First-principles data

MgZn₂Cd₄O₇ in Imm2 / LDA / energy relative to the composition-weighted average of MgZn₆O₇ and MgCd₆O₇ in their Imm2 forms: 9.175 meV/atom